formula; system; functional; remark; result
imidazole adsorbed on Ru(0001), with a quarter layer of O in hcp hollows (2×2); undissociated, 0.99 molecules/nm²; r2SCAN+rVV10; -; "net charge of the adsorbed species by Bader partitioning 0.13 e; work function shift upon adsorption -1.82 eV"
MoH2Cp adsorbed on Mo(321); -; rev-vdW-DF2; -; "net charge of the adsorbed species by Bader analysis -1.64 e; adsorbate-induced work function change, one adsorbate per 1.11 nm² -0.39 eV; maximum harmonic vibrational wavenumber of the adsorbate 3071 1/cm"
CoCp2 adsorbed on bare Rh(111); undissociated, 1.01 molecules/nm²; r2SCAN+rVV10; the clean slab may have lower forms; "net charge of the adsorbed species by Bader partitioning 0.06 e; work function shift upon adsorption -1.51 eV; absolute Hirshfeld spin moment of the adsorbate 1.02 Bohr magnetons"
Si(nPr)(OMe)3 adsorbed on bare W(110); undissociated, 0.67 molecules/nm²; r2SCAN+rVV10; "partly dissociated, with a bond stretched by over 18%; at best metastable, as a reacted form is lower in r2SCAN+rVV10"; "net charge of the adsorbed species by Bader partitioning -0.92 e; work function shift upon adsorption -1.21 eV"
AlMe2(OiPr) adsorbed on α-cristobalite SiO2(101) with 2.4 OSiMe3 and 2.4 OH per nm²; undissociated, 0.61 molecules/nm²; r2SCAN+rVV10; "distant slab atoms move, so it may depend on the cell's size; one of several forms of this termination"; "net charge of the adsorbed species by Bader partitioning 0.06 e; ΔE_vac on adsorption 0.40 eV"
HBr/GaN(10-10) adsorption system with a bare substrate; undissociated, 1.01 molecules/nm²; r2SCAN+rVV10; at best metastable, as a reacted form is lower in r2SCAN+rVV10; "net charge of the adsorbed species by Bader partitioning 0.05 e; ΔE_vac on adsorption -0.60 eV"
adsorbed AlBr2 on Al-terminated Al3Ti(110); -; rev-vdW-DF2; -; "net charge of the adsorbed species by Bader analysis -0.73 e; adsorbate-induced work function change, one adsorbate per 1.4 nm² 0.23 eV; maximum harmonic vibrational wavenumber of the adsorbate 339 1/cm"
trisilylamine adsorbed on TiN(111), with a full layer of O in the places of the next N; undissociated, 1.08 molecules/nm²; r2SCAN+rVV10; an idealized termination; "net charge of the adsorbed species by Bader partitioning 0.04 e; work function shift upon adsorption 0.06 eV"
AlMe2Cl adsorbed on amorphous Al2O3 with 7.2 F per nm²; undissociated, 0.90 molecules/nm²; r2SCAN+rVV10; "one small patch, and a learned potential made the glass; the surface is metastable, as it has a lower form; a bond of the surface opens"; "net charge of the adsorbed species by Bader partitioning 0.07 e; ΔE_vac on adsorption -0.12 eV"
CO on Si(100)-(2×1) bearing a NH2–H pair on every dimer in the same-side (non-alternating) arrangement along the row; undissociated, 0.85 molecules/nm²; r2SCAN+rVV10; at best metastable, as a reacted form is lower in r2SCAN+rVV10; "net charge of the adsorbed species by Bader partitioning -0.01 e; ΔE_vac on adsorption 0.00 eV"
MoCl5 adsorbed on the fluorinated m-ZrO2(-111) surface with a surface F density of 18.0 nm⁻²; undissociated, 0.75 molecules/nm²; r2SCAN+rVV10; "the surface is metastable, as it has a lower form; a bond of the surface opens"; "net charge of the adsorbed species by Bader partitioning 0.13 e; ΔE_vac on adsorption -0.46 eV; absolute Hirshfeld spin moment of the adsorbate 0.97 Bohr magnetons"
cyclohexene adsorbed on bare Cu(111); undissociated, 1.14 molecules/nm²; r2SCAN+rVV10; -; "net charge of the adsorbed species by Bader partitioning 0.01 e; work function shift upon adsorption -1.07 eV"